First-principles data

* yttrium niobium silicide Y$_{2}$Nb$_{3}$Si$_{4}$ (P4$_{1}$2$_{1}$2, No. 92): r²SCAN zz component of the Y electric-field-gradient tensor in its principal axis system 3.19 ×10²¹ V/m², Y quadrupolar asymmetry parameter η$_{Q}$ 0.85
* BaSrGaAl (Amm2): r²SCAN zz component of the Al electric-field-gradient tensor in its principal axis system -1.35 ×10²¹ V/m², Al quadrupolar asymmetry parameter η$_{Q}$ 0.19, size of the Al NMR quadrupolar coupling C$_{Q}$ 4.77 MHz, highest Al NQR frequency 1.42 MHz
* Ba2(O2)F6 (P-1): r²SCAN zz component of the Ba electric-field-gradient tensor in its principal axis system -6.06 ×10²¹ V/m², Ba quadrupolar asymmetry parameter η$_{Q}$ 0.73, size of the Ba NMR quadrupolar coupling C$_{Q}$ 34.6 MHz, highest Ba NQR frequency 18.8 MHz, zz component of the O electric-field-gradient tensor in its principal axis system -13.6 ×10²¹ V/m², O quadrupolar asymmetry parameter η$_{Q}$ 0.55
* copper chromium fluoride Cu$_{3}$CrF$_{8}$ (C2, No. 5): r2SCAN+U zz component of the Cr electric-field-gradient tensor in its principal axis system -2.55 ×10²¹ V/m², Cr quadrupolar asymmetry parameter η$_{Q}$ 0.13, size of the Cr NMR quadrupolar coupling C$_{Q}$ 9.24 MHz, highest Cr NQR frequency 4.63 MHz